First-principles data

Au2CuNi (No. 65)
functional: r²SCAN
d ln M/d ln V: 7.60
B: 167 GPa

CoNiS4 (No. 14)
functional: r²SCAN
d ln M/d ln V: 0.69
B: 103 GPa

Pt5Fe4W (No. 123)
functional: r²SCAN
d ln M/d ln V: 0.39
B: 230 GPa

InRhBa5 (No. 15)
functional: r²SCAN
d ln M/d ln V: -0.07
B: 13.6 GPa